DFT results

BEEF-vdW run on Cd1 La1 P1 S1 (No. 166) finished: minimum optical phonon frequency ω_min at the Γ point (imaginary modes negative) = 54.34 cm⁻¹
DFT (PBEsol) run on A15 V3Pb (Pm-3n) finished: minimum optical phonon frequency ω_min at the Γ point (imaginary modes negative) = 66.33 cm⁻¹
BEEF-vdW run on Ni2 Ti1 Zn1 (No. 123) finished: minimum optical phonon frequency ω_min at the Γ point (imaginary modes negative) = 154.0 cm⁻¹
MACE-MPA-0 (machine-learned potential) run on Pb1 Pt1 Sr1 (No. 187) finished: minimum optical phonon frequency ω_min at the Γ point (imaginary modes negative) = 55.72 cm⁻¹
DFT (PBEsol) run on Al1 In1 N2 (No. 156) finished: minimum optical phonon frequency ω_min at the Γ point (imaginary modes negative) = 66.38 cm⁻¹
r²SCAN+D3(BJ) run on C4H12Br6O4Ta2 (P-1), at 0.5 GPa finished: minimum optical phonon frequency ω_min at the Γ point (imaginary modes negative) = 31.09 cm⁻¹
DFT (PBEsol) run on WCu8 (I4/mmm) finished: minimum optical phonon frequency ω_min at the Γ point (imaginary modes negative) = -62.43 cm⁻¹
DFT (PBEsol) run on As1 Nb1 Sn1 (No. 129) finished: minimum optical phonon frequency ω_min at the Γ point (imaginary modes negative) = 73.25 cm⁻¹
DFT-LDA run on KSnBi (P63mc) finished: minimum optical phonon frequency ω_min at the Γ point (imaginary modes negative) = 29.39 cm⁻¹
rVV10 run on C7H9N (No. 15) finished: minimum optical phonon frequency ω_min at the Γ point (imaginary modes negative) = 48.41 cm⁻¹
PET-OMat-S (machine-learned potential) run on Fe2 Ni2 Pd5 Si1 (No. 123) finished: minimum optical phonon frequency ω_min at the Γ point (imaginary modes negative) = 50.95 cm⁻¹
MACE-MPA-0 (machine-learned potential) run on Ir3 Re2 Zn1 (No. 123) finished: minimum optical phonon frequency ω_min at the Γ point (imaginary modes negative) = 63.94 cm⁻¹
DFT (PBEsol) run on Mo1 Ta6 W5 (No. 71) finished: minimum optical phonon frequency ω_min at the Γ point (imaginary modes negative) = 118.5 cm⁻¹
DFT (PBEsol) run on Ag1 Bi2 Cu1 O4 (No. 187) finished: minimum optical phonon frequency ω_min at the Γ point (imaginary modes negative) = 17.92 cm⁻¹
optB88-vdW run on Cd1 Pb3 Se4 (No. 121) finished: minimum optical phonon frequency ω_min at the Γ point (imaginary modes negative) = 12.51 cm⁻¹
PET-OMat-S (machine-learned potential) run on Mn4VFeSi2N2 (I422) finished: minimum optical phonon frequency ω_min at the Γ point (imaginary modes negative) = 120.5 cm⁻¹
PET-MAD-S 1.6 (machine-learned potential) run on Al1 Cd1 Li1 Te3 (No. 8) finished: minimum optical phonon frequency ω_min at the Γ point (imaginary modes negative) = 43.21 cm⁻¹
r2SCAN meta-GGA run on CdHgSeTe (R3m) finished: minimum optical phonon frequency ω_min at the Γ point (imaginary modes negative) = 22.13 cm⁻¹
HSE06 hybrid DFT run on Al1 As2 N2 Sb3 (No. 156) finished: minimum optical phonon frequency ω_min at the Γ point (imaginary modes negative) = 13.04 cm⁻¹
MACE-MPA-0 (machine-learned potential) run on Ba2 Mo1 Nb1 O6 (No. 225) (remark: not the ground state) finished: minimum optical phonon frequency ω_min at the Γ point (imaginary modes negative) = 71.47 cm⁻¹
DFT (PBEsol) run on Mn5Ga3 (I4/mcm) finished: minimum optical phonon frequency ω_min at the Γ point (imaginary modes negative) = -50.81 cm⁻¹
MACE-MPA-0 (machine-learned potential) run on Al2 Co2 Cu1 (No. 160) finished: minimum optical phonon frequency ω_min at the Γ point (imaginary modes negative) = 78.50 cm⁻¹
MEAM (force field) run on TiNi5 (Cmmm) finished: minimum optical phonon frequency ω_min at the Γ point (imaginary modes negative) = 150.8 cm⁻¹
DFT (PBEsol) run on Au1 Bi8 Rh2 Zn1 (No. 139) finished: minimum optical phonon frequency ω_min at the Γ point (imaginary modes negative) = 46.76 cm⁻¹